DFT results

crystal	symmetry	system	functional	DOS within ~0.4 eV of E_F [states/eV per atom]
Si5C4Ge	P1	-	DFT-PBE	0.110
C3Hf4N	Cmmm	point defect S_N, 1-in-4 replacement	DFT-PBE	0.192